YCu3Al2 in P6/mmm, neutral Cu vacancy, 36-atom cell, from the pure elements | DFT-LDA (remark: doubtful: it includes the strain energy of another functional's geometry) | formation energy E_f: 1.61 eV
NbCo2Cu in Fm-3m | PET-OMat-S (machine-learned potential) (remark: without LO-TO splitting) | highest optical phonon frequency at Γ: 236 cm-1
orthorhombic TaMoS₄ in #51, nanosheet, 2-layer stack | HISS+SOC | computed band-gap energy: 0.00 eV
orthorhombic Zr₂ZnAl in #38, (010) surface plane, film thickness 8.4 Å | BEEF-vdW | electronic density of states near the Fermi level (within about 0.2 eV): 1.223 states/eV per atom